* Al2O3, Al PKA, corundum, CN = 6 (O), 190 atoms, 0 K, PKA direction [1 -0.1 -0.9 0.02], 42° off a PKA-to-ligand vector, impact parameter b = 0.5 Å to Al 2.8 Å ahead: r²SCAN molecular dynamics largest single-atom E_kin excluding the struck atom, following a recoil of 42.8 eV 14.7 eV, largest single-atom E_kin excluding the struck atom, following a recoil of 51.4 eV 19.6 eV, largest single-atom E_kin excluding the struck atom, following a recoil of 61.6 eV 25.7 eV, largest single-atom E_kin excluding the struck atom, following a recoil of 74 eV 33.0 eV, largest single-atom E_kin excluding the struck atom, following a recoil of 81 eV 36.9 eV, largest single-atom E_kin excluding the struck atom, following a recoil of 88.7 eV 40.9 eV
* single Cu adatom on Co(0001) with Ti in a quarter of its top layer: RPBE (remark: the added element's arrangement is assumed) nearest-neighbor Co distance at the saddle point of the minimum-barrier hop 2.28 Å, vertical distance above the clean surface's outermost atom at the saddle of the minimum-barrier hop 1.82 Å, Bader charge at the saddle point of the lowest-barrier hop -0.13 e, abs(ms) of the adatom from Hirshfeld partitioning, saddle point of the lowest-barrier hop 0.00 μ_B
* rock-salt-structured MgO with Mg-site Be substitution (2 in 16 f.u.), one quasi-random cell, (001) film at +2% biaxial strain, space group P1, pseudocubic axes a ≤ b, single domain at 0 K and fixed strain: LDA (remark: the same calculation in r2SCAN+rVV10 missed its lab check; r2SCAN+rVV10 misses the rise in permittivity seen in real (Be,Mg)O films) average total (electronic + ionic) dielectric constant 10.5, out-of-plane static dielectric constant 8.51, static κ along the a axis 11.3, b-axis static k value 11.8, zero-frequency relative permittivity for E ∥ c 8.51
* c-Si, complex formed by C at an interstitial site and a substitutional Pt atom (C_i–Pt_Si), charge -1, spin 1/2, about Cs symmetry, nucleus: Si with 1 C at 1.81 Å and 3 Si at 2.34 to 2.42 Å, 1.81 Å from the atom with the most spin: DD-PBE0 on HSE06 geometries spin density integrated over the atom's Voronoi cell 0.014 electrons
* AlN(0001) with 0.75 ML NH2 + 0.25 ML NH3 on the surface Al atoms, reaction N-H* + MoO2Cl2 → N-MoO2Cl* + HCl, 1.00 nm² of surface per supercell: optB88-vdW//r²SCAN+rVV10 (remark: not checked against measurements; other bonds change too; the adsorbed by-product has given its proton to another atom; the polar slab has an unscreened field) reaction energy before product desorption, relative to the separated reactants -1.13 eV, by-product desorption energy 0.87 eV
* amorphous In-Ga-Zn oxide (In:Ga:Zn = 5:1:3), Zn atom (neighbours O at 1.96, 1.96 and 2.01 Å; nearest metal Zn at 2.65 Å; 1.84 Å from the defect) with the most spin in its sphere at an O vacancy (charge +1; the missing O was bonded to 3 In and 1 Zn; nearest metals Zn at 1.8 Å, In at 2.1 Å, In at 2.2 Å, In at 2.8 Å and Zn at 3.0 Å): LAK on r²SCAN geometries (remark: a learned potential made the glass; it may ionize in a larger cell; this form is never the stable one in HSE06) integrated s spin density within the atom's PAW sphere 0.059 electrons, spin-up minus spin-down p occupancy of the atom's PAW sphere 0.046 electrons, atomic d spin population ρd within the PAW radius 0.001 electrons
* gaseous Si(NEt2)2⁺, doublet, cation of: bis(diethylamido)silicon: ωB97X-D3(BJ) ZPVE 7.683 eV
* second transition state in the aqueous cleavage of the Si-Si bond of Si(SiH3)(PH2)(OH)-SiH3 (a cluster model of silicon with phosphorus) by OH⁻, 3 further explicit waters, etchant at 1 mol/L, associative path; at this point: Si-Si breaks: ωB97M-V/SMD//B3LYP-D4 bond order (Wiberg) of the Si–Si linkage to the departing fragment 0.26, net atomic charge of the silicon centre from intrinsic atomic orbitals 1.10 e, IAO charge q(Si) of the leaving atom -0.21 e
* the aqueous oxidation of the Si-Si bond of SiHF2-SiH3 (a cluster model of silicon) by HO2⁻, 3 further explicit waters, etchant at 1 mol/L, a second alternative to the lowest path found, multistep oxidation: ωB97M-V/SMD//B3LYP-D4 (remark: this method missed its lab check; rough, as a constrained structure stands in for a saddle) effective activation Gibbs energy at 25 °C (maximum rise above the lowest preceding minimum, reactants included) 79.6 kJ mol⁻¹
* tetragonal (P42/nmc) ZrO2 with Ga on 12.5% of the cation sites and F on 6.25% of the anion sites, stress-free, one quasi-random Zr28Ga4O60F4 cell: r²SCAN+rVV10 (remark: not checked against measurements) calculated energy gap (counting any defect levels) 4.56 eV
* α-cristobalite SiO2(101) with 4.9 single silanols per nm², reaction O-AlCl2* + OH → O-AlCl(OH)* + Cl (ligand's substitution by a radical; following O-H* + AlCl3 → O-AlCl2* + HCl; the grafted Al is bonded to one O and one OH of the surface), 1.63 nm² cell: rev-vdW-DF2//r²SCAN+rVV10 (remark: not checked against measurements) net energy change from isolated reactants to isolated products -0.70 eV, reaction energy ΔE from non-interacting reactants to adsorbed products, desorption not included -1.24 eV, gaseous product desorption energy 0.54 eV
* Mn_Al at the Σ5 (310)[001] STGB of CsCl-type IrAl, Γ = 1/0.85 atoms/nm²: PBEsol (remark: not checked against measurements) Rice-Wang change in cleavage work per impurity atom (negative when embrittling), impurity at its minimum-energy site on either cleaved surface 0.36 eV
* dissociation of Al(acac)I2* into AlI2* and acac* on Al/Co-terminated CoAl(110), acac: acetylacetonate: optB88-vdW//rev-vdW-DF2 (remark: the same calculation in rev-vdW-DF2 missed its lab check; an adsorbate has partly split; the program warned about an electronic state; the barrier may be far too high, as the path may not begin at the reactant's lowest pose) forward barrier Ea,fwd, referenced to the adsorbed reactant 1.55 eV
* O vacancy near the interface of SiO2 on the polar faces of GaN, SiO2/GaN interface #2 (N-polar, (000-1)), 1.4 Å on the amorphous SiO2 side, bonded to 2 Si: HSE06 (remark: one site in one model; includes a wider rearrangement of the stack; not converged with the cell's size; this method missed its lab check; includes rebonding) configuration-coordinate difference ΔQ between the +2 and 0 charge states 17.0 amu^½ Å
* gas-phase reaction TiCl3(NHEt) → TiHCl3 + HN=CHMe: PBE0-D3(BJ) (remark: not checked against measurements) enthalpy of reaction at 298 K 231.2 kJ mol⁻¹, reaction entropy at a temperature of 298 K and a pressure of 1 bar 159 J/(mol K)
* yttrium-doped HfO2 in the polar Pca2_1 phase, Y on 6.25% of cation sites with compensating V_O on 1.56% of O sites, (111) film, biaxial strain ε = 0%, one quasi-random cation arrangement in a Hf30Y2O63 cell: r²SCAN+rVV10 effective coordination number of Y 6.4, mean bond length of yttrium atoms 2.255 Å, effective coordination number of Hf 6.7, mean bond length of hafnium atoms 2.130 Å, effective coordination number of O 3.4, mean bond length of oxygen atoms 2.133 Å
* interstitial H in amorphous In-Ga-Zn oxide (In:Ga:Zn = 1:3:2), 168-atom sample no. 3: HISS + transition-state theory with r²SCAN prefactors (remark: a learned potential made the glass; the activation energy is too high, to judge by measurements; the highest saddle's energy is only estimated) Arrhenius Ea of defect diffusivity D, charge +1, 100–400 °C 1.80 eV, common logarithm of the pre-exponential diffusion constant D₀ in cm² s⁻¹, charge state +1, 100 to 400 °C -1.3
* one Mo atom on freestanding graphene containing a 55-77 Stone-Wales defect, where the adatom comes to rest: r²SCAN+rVV10 Bader charge of Mo 1.26 e, Hirshfeld atomic spin moment, Mo 1.35 μ_B, total magnetic moment 2 μ_B, minimum Mo–C distance 1.97 Å
* wurtzite AlN with Zn on 8.33% of the cation sites and Zr on 8.33% of the cation sites, (0001) film at -3% biaxial strain, one quasi-random Al40Zn4Zr4N48 cell: r²SCAN+rVV10 effective coordination number of N 3.9, mean bond length of nitrogen atoms 1.886 Å
* am-InGaZnO4, O atom (bonded to 2 In, 1 Ga and 1 Zn; 2.61 Å from the defect) at an O vacancy holding two H (charge 0; as two H on metals; the missing O was bonded to 3 In and 1 Zn; nearest metals Zn at 1.9 Å, In at 2.2 Å, In at 2.2 Å, In at 2.3 Å and Zn at 3.0 Å): HSE06 on r²SCAN geometries (remark: such values missed their lab check; a learned potential made the glass) nuclear quadrupole coupling constant C_Q of ¹⁷O 1.73 MHz
* gas-phase reaction Al(CH3)Cl2 → AlCl + CH3Cl: RPBE//PBE0-D3(BJ) (remark: the same calculation in ωB97M-V missed its lab check on main-group barriers) activation enthalpy ΔH‡ at 298 K, one step 382.3 kJ mol⁻¹
* wurtzite ZnO with Cd on 4.17% of the cation sites, stress-free, one quasi-random Zn46Cd2O48 cell: PBEsol (remark: not checked against measurements) cell length a 3.244 Å, unit-cell parameter c 5.234 Å
* cubic Cu in No. 225, suspended (110)-oriented film, 3.03 nm in thickness,, 24-atomic-layer film with current flowing along [001] at 300 K: r²SCAN (remark: not checked against measurements) ballistic conductance per width G/W at -0.2 eV relative to the Fermi level 33.7 G₀/nm, ballistic conductance per width G/W at -0.1 eV relative to the Fermi level 34.8 G₀/nm, ballistic conductance per width G/W at +0.1 eV relative to the Fermi level 37.3 G₀/nm, ballistic conductance per width G/W at +0.2 eV relative to the Fermi level 38.3 G₀/nm
* Ti(NMe2)4 adsorbed on bare MgO(100), molecularly adsorbed at 0.71 per nm²: rev-vdW-DF2//r²SCAN+rVV10 (remark: not checked against measurements) adsorption energy E_ads (negative = exothermic) -0.81 eV